{"formula": "Ti2Ag3", "sg": "Cmcm", "xc": "HSE", "net magnetic moment μ [Bohr magnetons per atom]": 0.51}
{"formula": "C15 UAl2", "case": "+3% uniaxial strain along [001], other dimensions held", "xc": "HSE", "net magnetic moment μ [Bohr magnetons per atom]": 1.08}
{"formula": "Cs2RhF5", "sg": "P4/mmm, tetragonal", "xc": "HSE", "net magnetic moment μ [Bohr magnetons per atom]": 0.00}
{"formula": "Mn2CuIn3", "sg": "P4/mmm, tetragonal", "xc": "GGA-PBEsol", "net magnetic moment μ [Bohr magnetons per atom]": 1.01}